a shorted capacitor of wurtzite AlN (0001) between Ta(111) electrodes, 8 cation planes thick, bcc Ta strained to fit the film, abrupt single-domain model, at the interface that the polarization points toward by r2SCAN+rVV10 (remark: not checked against measurements; an electrode reconstructed; the film reconstructed here) -> areal density of contacts from the film's N to the electrode's Ta 5.1 per nm², shortest length of contacts from the film's N to the electrode's Ta 2.51 Å, mean length of contacts from the film's N to the electrode's Ta 2.53 Å, areal density of contacts from the film's Al to the electrode's Ta 25.7 per nm², shortest length of contacts from the film's Al to the electrode's Ta 2.63 Å, mean length of contacts from the film's Al to the electrode's Ta 2.88 Å
anatase titanium dioxide, bismuth at the titanium position (Bi$_{Ti}$) by r2SCAN -> Bader charge of the Bi atom (defect charge +1) 2.75 e, Bader charge of the Bi atom (defect charge -1) 2.12 e
Sb(SiMe3)3 adsorbed on α-cristobalite SiO2(101) with 4.9 single silanols per nm², associative (non-dissociative) adsorption at 0.61 nm⁻² by r2SCAN+rVV10 -> net Bader charge on the adsorbate 0.12 e, vacuum level shift on adsorption -0.51 eV
HF/hydroxylated bixbyite In$_2$O$_3$(111), bridging OH density 3.4 nm⁻², associative (non-dissociative) adsorption at 0.56 nm⁻² by ωB97M-V//r2SCAN+rVV10 (remark: not checked against measurements; at best metastable, as a reacted form is lower in r2SCAN+rVV10) -> adsorption energy (negative if bound) -0.92 eV
gas-phase dissociative ionization e⁻ + EtCOMe → CH3CHC(O)CH3⁺ (rearranged) + H + 2 e⁻, parent molecule: 2-butanone by CCSD(T)//ωB97X-D3(BJ) -> thermochemical threshold energy at 0 K 10.84 eV
amorphous In-Ga-Zn oxide (In:Ga:Zn = 1:3:6), O atom (bonded to 1 Ga and 3 Zn; 3.75 Å from the defect) at interstitial H (charge -1; as H on metal; nearest metals Zn at 1.6 Å, Zn at 1.7 Å, Ga at 2.3 Å, Zn at 2.9 Å and Zn at 3.0 Å) by r2SCAN (remark: such values missed their lab check; a learned potential made the glass; usually not the lowest form at this charge) -> quadrupole coupling C_Q of ¹⁷O 3.52 MHz, field-gradient asymmetry η 0.35
WSi2, (1 1 -1) surface, C11b structure, unreconstructed, vicinal to (110), second lowest-energy edge termination in PBEsol at midway chemical potentials, whose least coordinated atom is Si with 5 neighbours, stoichiometric by PBEsol (remark: not checked against measurements) -> work function 4.6 eV
one F atom filling a monovacancy 3.7 Å beneath the Cu(110) surface by rev-vdW-DF2 -> height of F above the clean surface's top atoms -3.26 Å, displacement of F from the lattice site 0.48 Å, distance from F to the nearest Cu 2.29 Å, Bader charge of F -0.73 e, largest displacement of a host atom 0.19 Å